* adsorbate-free Pd (111) facet, surface Pd atom (bonded to 9 Pd, and to O of the adsorbate; 0.1 Å above the adsorbate-free surface's top heavy atom; one of 3 alike) beside intact adsorbed RuO4, θ = 0.95 nm⁻²: RPBE ΔSCF on r2SCAN+rVV10 geometries (remark: its lab check passed, but had no case like this) BE(Pd 3d5/2) relative to the Fermi edge with single-line experimental calibration 335.35 eV, ΔEB(Pd 3d5/2) relative to the substrate line 0.26 eV